Simulation summary

* InSb (Cmcm), at 1 GPa: GGA-PBEsol DOS within ~0.4 eV of E_F 0.374 states/eV per atom
* CaIn2As (P4/mmm): GGA-PBEsol stiffness matrix element C13 31.10 GPa, stiffness matrix element C33 56.18 GPa, stiffness matrix element C44 10.56 GPa, VRH Poisson's ratio 0.359, polycrystalline P-wave velocity 3.296 km/s, transverse sound velocity v_t of the polycrystalline aggregate 1.547 km/s
* Sr3Sc2ZrO9 (P-3m1): r²SCAN unit cell dimension a 5.832 Å, lattice constant c 7.163 Å, mass density 4.627 g/cm^3, average distance from each atom to its closest neighbor 2.226 Å
* MnGa4 (Im-3m), +1.5% shear strain between [110] and [001]: HISS (remark: not the ground state; doubtful) strain energy per atom 0.526 meV/atom, shear stress σ_s 0.588 GPa
* Si2CGe (Cmm2), [001] axis strained by +3%, remaining dimensions unchanged: AM05 DOS within ~0.4 eV of E_F 0.065 states/eV per atom
* Mg5RhCu (P4/mmm): r2SCAN+SOC DOS within ~0.2 eV of E_F 0.378 states/eV per atom
* C18H10Te4 (P-1), at 4.5 GPa: HSE06+D3(BJ) cell volume per atom 10.4 Å^3/atom
* TaMoCo4Al2 (P4/mmm), under biaxial strain of -1.5% in the (001) plane: MACE-MPA-0 (machine-learned potential) cell volume per atom 12.8 Å^3/atom
* TiSnTe4 (Cmc21): PBEsol+DMFT largest lasting magnetic moment of any d shell in the paramagnetic regime 0.088 Bohr magnetons, largest unscreened (instantaneous) d-shell local moment 1.591 Bohr magnetons, quasiparticle mass enhancement 1/Z 1.131
* AlGeTe3 (P-31m): r2SCAN+rVV10 hole effective mass (harmonic mean over directions) 0.314 m_e
* Cu2SiSe4 (I-42m), under biaxial strain of +0.8% in the (110) plane: r²SCAN DOS within ~0.2 eV of E_F 0.811 states/eV per atom, strain energy per atom 0.441 meV/atom, mean in-plane stress (negative in compression) 0.535 GPa
* Cd4SnO5 (I4): SOGGA calculated minimum vertical band gap 1.632 eV